{"formula": "ScCu3In2O6", "sg": "C2/m", "case": "neutral Cu vacancy (site 1 of 2), 36-atom cell", "xc": "PBEsol", "total spin magnetic moment of the cell [μB]": 1, "maximum site-projected spin moment [μB]": 0.113}
{"formula": "anti-PbCl2-type Rb2S", "case": "V_Rb^0 center (3-fold site), periodic cell with 24 atoms", "xc": "PBEsol", "total spin magnetic moment of the cell [μB]": 0.931, "maximum site-projected spin moment [μB]": 0.077}
{"formula": "Hf3SnO8", "sg": "Immm", "case": "V_Hf^0 center (site 2 of 2), periodic cell with 24 atoms", "xc": "mBJ", "remark": "doubtful", "total spin magnetic moment of the cell [μB]": 2}
{"formula": "Ta2O5", "sg": "Pmmn", "case": "Mo_Ta center, with 25% molybdenum", "xc": "PBE", "remark": "doubtful: the moment doesn't fit the electron count, so bands are partly filled on this k-mesh", "total spin magnetic moment of the cell [μB]": 0.796, "maximum site-projected spin moment [μB]": 0.645}
{"formula": "KNaLi2Se2", "sg": "P4mm", "case": "P substituting for Se (site 1 of 2), under +1% of biaxial strain in the (001) plane, 25% P", "xc": "PBEsol", "total spin magnetic moment of the cell [μB]": 1, "maximum site-projected spin moment [μB]": 0.718}
{"formula": "Zn2Sn3O8", "sg": "P63mc", "case": "neutral Sn vacancy, 26-atom cell", "xc": "r2SCAN", "total spin magnetic moment of the cell [μB]": 4.001, "maximum site-projected spin moment [μB]": 0.669}
{"formula": "Cd5Zn2S7", "sg": "R3m", "case": "As_S center (site 2 of 7), with 4.76% arsenic", "xc": "PBEsol", "remark": "doubtful: the moment doesn't fit the electron count, so bands are partly filled on this k-mesh", "total spin magnetic moment of the cell [μB]": 0.745, "maximum site-projected spin moment [μB]": 0.181}
{"formula": "NiO8ICl", "sg": "R3", "case": "N_O center (site 2 of 4), 1-in-24 replacement", "xc": "rVV10", "total spin magnetic moment of the cell [μB]": 5, "maximum site-projected spin moment [μB]": 1.501}
{"formula": "LaLiOS", "sg": "P4/nmm", "case": "Hf_La center, with 25% hafnium", "xc": "PBE", "remark": "doubtful", "total spin magnetic moment of the cell [μB]": 0.249, "maximum site-projected spin moment [μB]": 0.109}
{"formula": "YOCl", "sg": "P4/nmm", "case": "Se substituting for Cl, under -1.5% of biaxial strain in the (001) plane, 1 in 8", "xc": "revTPSS", "total spin magnetic moment of the cell [μB]": 1, "maximum site-projected spin moment [μB]": 0.426}
{"formula": "ordered Ge0.25Si0.75O2", "sg": "C2", "case": "F_i^0 center, periodic cell with 24 atoms", "xc": "r2SCAN", "total spin magnetic moment of the cell [μB]": 1, "maximum site-projected spin moment [μB]": 0.601}
{"formula": "MgGeN2", "sg": "P3m1", "case": "V_N^0 center (next to 1 Ge), periodic cell with 36 atoms", "xc": "PBEsol", "remark": "doubtful", "total spin magnetic moment of the cell [μB]": 0.103, "maximum site-projected spin moment [μB]": 0.003}
{"formula": "K3As", "sg": "P63/mmc", "case": "Ge_As center, 1-in-6 replacement", "xc": "PBEsol", "remark": "doubtful: the moment doesn't fit the electron count, so bands are partly filled on this k-mesh", "total spin magnetic moment of the cell [μB]": 1.249, "maximum site-projected spin moment [μB]": 0.304}
{"formula": "O3-type NaCrS2", "case": "Br_S center, 1-in-14 replacement", "xc": "AM05", "total spin magnetic moment of the cell [μB]": 22, "maximum site-projected spin moment [μB]": 3.290}
{"formula": "Na4FeO4", "sg": "P-1", "case": "Mg substituting for Na (site 3 of 4), 12.5% Mg", "xc": "PBEsol", "total spin magnetic moment of the cell [μB]": 9, "maximum site-projected spin moment [μB]": 3.733}
{"formula": "In5AlN6", "sg": "R3", "case": "C_N center (site 3 of 4), 1-in-12 replacement", "xc": "PBE+D2", "remark": "doubtful: the moment doesn't fit the electron count, so bands are partly filled on this k-mesh", "total spin magnetic moment of the cell [μB]": 0.750, "maximum site-projected spin moment [μB]": 0.237}
{"formula": "Ge2SiN4", "sg": "Pm", "case": "Al_Ge center (site 2 of 4), 1-in-8 replacement", "xc": "r2SCAN+rVV10", "remark": "doubtful: the moment doesn't fit the electron count, so bands are partly filled on this k-mesh", "total spin magnetic moment of the cell [μB]": 0.576, "maximum site-projected spin moment [μB]": 0.183}
{"formula": "ScInAl4N6", "sg": "Cm", "case": "Pb_Al center (site 2 of 2), 1-in-12 replacement", "xc": "LAK", "total spin magnetic moment of the cell [μB]": 1, "maximum site-projected spin moment [μB]": 0.164}
{"formula": "tetragonal BaTiO3", "sg": "P4mm", "case": "V_Ba^0 center, periodic cell with 30 atoms", "xc": "PBE", "remark": "doubtful", "total spin magnetic moment of the cell [μB]": 0.257, "maximum site-projected spin moment [μB]": 0.082}
{"formula": "La2Si2O7", "sg": "P21/m", "case": "Cl_O center (site 4 of 5), 1-in-28 replacement", "xc": "PBEsol", "total spin magnetic moment of the cell [μB]": 0.999, "maximum site-projected spin moment [μB]": 0.103}
{"formula": "In2Ga2S3Se", "sg": "P3m1", "case": "V_Ga^0 center (site 1 of 2), (0001)-oriented, in-plane biaxial strain of +1.5%, supercell size 32 atoms", "xc": "vdW-DF-cx", "remark": "doubtful", "total spin magnetic moment of the cell [μB]": 0.331, "maximum site-projected spin moment [μB]": 0.024}
{"formula": "SD-Li2PNO2", "case": "C_N center, with 25% carbon", "xc": "PBEsol", "total spin magnetic moment of the cell [μB]": 1, "maximum site-projected spin moment [μB]": 0.345}
{"formula": "Ca2AsCl", "sg": "P3m1", "case": "Cu_Ca center (6-fold site), 1 in every 18, with +1.5% equibiaxial strain parallel to (0001) in the ordered crystal's frame", "xc": "LDA+U", "remark": "doubtful", "total spin magnetic moment of the cell [μB]": 0.991}
{"formula": "GeSi2", "sg": "P3m1", "case": "neutral Ge vacancy (next to 4 Ge), 36-atom cell", "xc": "r2SCAN", "remark": "doubtful: the moment doesn't fit the electron count, so bands are partly filled on this k-mesh", "total spin magnetic moment of the cell [μB]": 0.767, "maximum site-projected spin moment [μB]": 0.168}
{"formula": "ordered MoSe1.5Te0.5", "sg": "P3m1", "case": "V_Se^0 center (site 3 of 3), periodic cell with 24 atoms", "xc": "PBE+D3(BJ)", "total spin magnetic moment of the cell [μB]": 0.026, "maximum site-projected spin moment [μB]": 0.008}
{"formula": "BN", "case": "Si_N center in a sheet, 1-in-16 replacement", "xc": "PBEsol", "total spin magnetic moment of the cell [μB]": 1, "maximum site-projected spin moment [μB]": 0.148}
{"formula": "AlB2N3", "sg": "I-4m2", "case": "Cd_Al center, 1-in-5 replacement", "xc": "PBEsol", "total spin magnetic moment of the cell [μB]": 0.999, "maximum site-projected spin moment [μB]": 0.092}
{"formula": "tetragonal CsHF2", "sg": "I4/mcm", "case": "neutral H vacancy, 32-atom cell", "xc": "PBEsol", "total spin magnetic moment of the cell [μB]": 1, "maximum site-projected spin moment [μB]": 0.474}
{"formula": "hexagonal WSi2", "sg": "P6222", "case": "Mn substituting for W, 1 in 9", "xc": "optB88-vdW", "remark": "doubtful", "total spin magnetic moment of the cell [μB]": 1.001, "maximum site-projected spin moment [μB]": 1.048}
{"formula": "AlSb", "sg": "Cmc21", "case": "Sb_i^0 center, (11-20)-oriented, in-plane biaxial strain of +0.5%, supercell size 32 atoms", "xc": "PBEsol", "remark": "doubtful", "total spin magnetic moment of the cell [μB]": 0.005, "maximum site-projected spin moment [μB]": 0.001}
{"formula": "Sr2Ca2Sb2O", "sg": "Imm2", "case": "V_Sr^0 center (10-fold site), periodic cell with 35 atoms", "xc": "PBE", "remark": "doubtful: the moment doesn't fit the electron count, so bands are partly filled on this k-mesh", "total spin magnetic moment of the cell [μB]": 0.748, "maximum site-projected spin moment [μB]": 0.112}
{"formula": "Ca3P2O8", "sg": "R-3m", "case": "Si_P center, with 25% silicon", "xc": "SCAN", "total spin magnetic moment of the cell [μB]": 1, "maximum site-projected spin moment [μB]": 0.241}